1. non-crystalline HfSiO$_4$, Zr-for-Si substitution ($\mathrm{Zr_{Si}}$), arithmetic mean over sites: HSE06 (remark: this method missed its lab check; a learned potential made the glass) E$_{vert}$(+1→0) referenced to the valence band maximum 2.54 eV, E$_{CBM}$ − ε$_{vert}$(+1→0) 3.41 eV
2. non-crystalline Al$_2$MgO$_4$, O vacancy defect ($\mathrm{v_{O}}$), arithmetic mean over sites: HSE06 (remark: this method missed its lab check; a learned potential made the glass; only 1 of 6 sites gave a value) E$_{vert}$(0→-1) referenced to the valence band maximum 5.93 eV, E$_{CBM}$ − ε$_{vert}$(0→-1) -0.86 eV
3. non-crystalline Ga$_2$O$_3$, Sn-for-Ga substitution ($\mathrm{Sn_{Ga}}$), arithmetic mean over sites: HSE06 (remark: this method missed its lab check; a learned potential made the glass) E$_{vert}$(0→+1) referenced to the valence band maximum 1.79 eV, E$_{CBM}$ − ε$_{vert}$(0→+1) 1.94 eV, E$_{vert}$(-1→0) referenced to the valence band maximum 1.63 eV, E$_{CBM}$ − ε$_{vert}$(-1→0) 2.12 eV
4. non-crystalline SiO$_2$, C-for-O substitution ($\mathrm{C_{O}}$), arithmetic mean over sites: HSE06 (remark: this method missed its lab check; a learned potential made the glass; HSE06 spreads holes too much in silica) E$_{vert}$(0→-1) referenced to the valence band maximum 6.45 eV, E$_{CBM}$ − ε$_{vert}$(0→-1) 1.04 eV, E$_{vert}$(-1→0) referenced to the valence band maximum 3.20 eV, E$_{CBM}$ − ε$_{vert}$(-1→0) 4.30 eV, E$_{vert}$(-2→-1) referenced to the valence band maximum 5.35 eV, E$_{CBM}$ − ε$_{vert}$(-2→-1) 2.14 eV
5. non-crystalline ZnSnO$_3$, H interstitial ($\mathrm{H_{i}}$), arithmetic mean over sites: HSE06 (remark: this method missed its lab check; a learned potential made the glass; only 1 of 6 sites gave a value) E$_{vert}$(-1→0) referenced to the valence band maximum 0.30 eV, E$_{CBM}$ − ε$_{vert}$(-1→0) 2.19 eV
6. amorphous La2O3, Au on La's site, mean over sites: HSE06 (remark: this method missed its lab check; a learned potential made the glass) E$_{vert}$(-1→-2) referenced to the valence band maximum 2.94 eV, E$_{CBM}$ − ε$_{vert}$(-1→-2) 1.79 eV
7. non-crystalline ZrO$_2$, Ga-for-Zr substitution ($\mathrm{Ga_{Zr}}$), arithmetic mean over sites: HSE06 (remark: this method missed its lab check; a learned potential made the glass) E$_{vert}$(0→-1) referenced to the valence band maximum 2.85 eV, E$_{CBM}$ − ε$_{vert}$(0→-1) 2.36 eV, E$_{vert}$(-2→-1) referenced to the valence band maximum 3.13 eV, E$_{CBM}$ − ε$_{vert}$(-2→-1) 2.09 eV, E$_{vert}$(-3→-2) referenced to the valence band maximum 2.29 eV, E$_{CBM}$ − ε$_{vert}$(-3→-2) 2.93 eV
8. non-crystalline WO$_3$, O self-interstitial ($\mathrm{O_{i}}$), arithmetic mean over sites: HSE06 (remark: this method missed its lab check; a learned potential made the glass; only 3 of 6 sites gave a value) E$_{vert}$(-2→-1) referenced to the valence band maximum 0.28 eV, E$_{CBM}$ − ε$_{vert}$(-2→-1) 3.42 eV
9. non-crystalline SiN$_{1.333}$, Ir-for-Si substitution ($\mathrm{Ir_{Si}}$), arithmetic mean over sites: HSE06 (remark: this method missed its lab check in oxides; a learned potential made the glass) E$_{vert}$(-1→-2) referenced to the valence band maximum 3.76 eV, E$_{CBM}$ − ε$_{vert}$(-1→-2) 0.45 eV, E$_{vert}$(-2→-1) referenced to the valence band maximum 1.92 eV, E$_{CBM}$ − ε$_{vert}$(-2→-1) 2.29 eV, E$_{vert}$(-3→-2) referenced to the valence band maximum 2.47 eV, E$_{CBM}$ − ε$_{vert}$(-3→-2) 1.75 eV
10. non-crystalline Al$_3$NO$_3$, O self-interstitial ($\mathrm{O_{i}}$), arithmetic mean over sites: HSE06 (remark: this method missed its lab check in oxides; a learned potential made the glass; only 1 of 6 sites gave a value) E$_{vert}$(-2→-1) referenced to the valence band maximum 0.61 eV, E$_{CBM}$ − ε$_{vert}$(-2→-1) 3.91 eV
11. non-crystalline HfO$_2$, Pt interstitial ($\mathrm{Pt_{i}}$), arithmetic mean over sites: HSE06 (remark: this method missed its lab check; a learned potential made the glass) E$_{vert}$(-1→0) referenced to the valence band maximum 2.58 eV, E$_{CBM}$ − ε$_{vert}$(-1→0) 3.04 eV
12. non-crystalline InGaZnO$_4$, Te-for-Ga substitution ($\mathrm{Te_{Ga}}$), arithmetic mean over sites: HSE06 (remark: this method missed its lab check; a learned potential made the glass; often inside a band) E$_{vert}$(+2→+3) referenced to the valence band maximum 0.05 eV, E$_{CBM}$ − ε$_{vert}$(+2→+3) 2.64 eV, E$_{vert}$(+1→+2) referenced to the valence band maximum -0.11 eV, E$_{CBM}$ − ε$_{vert}$(+1→+2) 2.80 eV
13. non-crystalline Al$_2$HfO$_5$, Si-for-O substitution ($\mathrm{Si_{O}}$), arithmetic mean over sites: HSE06 (remark: this method missed its lab check; a learned potential made the glass) E$_{vert}$(-1→0) referenced to the valence band maximum 2.87 eV, E$_{CBM}$ − ε$_{vert}$(-1→0) 2.86 eV, E$_{vert}$(-2→-1) referenced to the valence band maximum 3.04 eV, E$_{CBM}$ − ε$_{vert}$(-2→-1) 2.69 eV
14. non-crystalline Ta$_2$O$_5$, Os-for-Ta substitution ($\mathrm{Os_{Ta}}$), arithmetic mean over sites: HSE06 (remark: this method missed its lab check; a learned potential made the glass) E$_{vert}$(+1→0) referenced to the valence band maximum 3.26 eV, E$_{CBM}$ − ε$_{vert}$(+1→0) 1.62 eV, E$_{vert}$(0→+1) referenced to the valence band maximum 1.06 eV, E$_{CBM}$ − ε$_{vert}$(0→+1) 3.83 eV, E$_{vert}$(0→-1) referenced to the valence band maximum 3.95 eV, E$_{CBM}$ − ε$_{vert}$(0→-1) 0.94 eV
15. non-crystalline Hf$_2$Si$_2$N$_2$O$_5$, H-for-O substitution ($\mathrm{H_{O}}$), arithmetic mean over sites: HSE06 (remark: this method missed its lab check in oxides; a learned potential made the glass) E$_{vert}$(0→+1) referenced to the valence band maximum 1.82 eV, E$_{CBM}$ − ε$_{vert}$(0→+1) 2.57 eV, E$_{vert}$(-1→0) referenced to the valence band maximum 1.23 eV, E$_{CBM}$ − ε$_{vert}$(-1→0) 3.24 eV
16. non-crystalline Al$_2$O$_3$, As-for-O substitution ($\mathrm{As_{O}}$), arithmetic mean over sites: HSE06 (remark: this method missed its lab check; a learned potential made the glass) E$_{vert}$(0→+1) referenced to the valence band maximum 1.14 eV, E$_{CBM}$ − ε$_{vert}$(0→+1) 4.33 eV, E$_{vert}$(0→-1) referenced to the valence band maximum 4.81 eV, E$_{CBM}$ − ε$_{vert}$(0→-1) 0.65 eV, E$_{vert}$(-1→0) referenced to the valence band maximum 1.69 eV, E$_{CBM}$ − ε$_{vert}$(-1→0) 3.78 eV